Calculated properties

| Formula | System | Method | Remark | Kinetic energy (KE) of the bombarding particle after 1.2 fs [eV] | Kinetic energy (KE) of the bombarding particle after 7.1 fs [eV] | Kinetic energy (KE) of the bombarding particle after 13.1 fs [eV] | Kinetic energy (KE) of the bombarding particle after 19.2 fs [eV] | Kinetic energy (KE) of the bombarding particle after 26 fs [eV] | Kinetic energy (KE) of the bombarding particle after 34.2 fs [eV] |
|---|---|---|---|---|---|---|---|---|---|
| p(2×2)-reconstructed clean Si(100) with buckled dimers | one impact of a neutral 25 eV Ar atom, incident 55° off normal, on a line 0.80 Å from Si at the top and 1.31 Å from Si 1.4 Å below the top, slab at 0 K, depth measured down from the highest host atom, negative above it | r²SCAN molecular dynamics | one trajectory, not a mean | 25.02 | 24.84 | 23.96 | 21.50 | 14.47 | 10.55 |